According to an optimally tuned hybrid (PBE-based, with a spin-orbit correction), smirnite (Bi₂O₂(TeO₃)) has a calculated excess of the least direct gap over the band gap, by the optimally tuned hybrid of 0.00 eV.

According to an optimally tuned hybrid (PBE-based, with a spin-orbit correction), Rb₂CdZnH₂Te₂ [Pna2₁] has a calculated excess of the least direct gap over the band gap, by the optimally tuned hybrid of 0.00 eV.

At the an optimally tuned hybrid (PBE-based) level, N₂O [Pnma] shows a calculated excess of the least direct gap over the band gap, by the optimally tuned hybrid of 0.03 eV, a tuned share of exact exchange at short range of 51.0 % and a spread of the Wannier function that it's tuned on of 1.92 Å².

At the an optimally tuned hybrid (PBE-based, with a spin-orbit correction) level, AgZn₂InS₄ [I4̄] shows a calculated excess of the least direct gap over the band gap, by the optimally tuned hybrid of 0.00 eV.

At the an optimally tuned hybrid (PBE-based, with a spin-orbit correction) level, Ac₃AgSiSe₇ [P6₃] shows a calculated excess of the least direct gap over the band gap, by the optimally tuned hybrid of 0.21 eV.

At the an optimally tuned hybrid (PBE-based, with a spin-orbit correction) level, MgIn2S4 [Fd-3m] shows a calculated excess of the least direct gap over the band gap, by the optimally tuned hybrid of 0.00 eV.

According to an optimally tuned hybrid (PBE-based, with a spin-orbit correction), CsCuZrSe₂S [Cmcm] has a calculated excess of the least direct gap over the band gap, by the optimally tuned hybrid of 0.00 eV.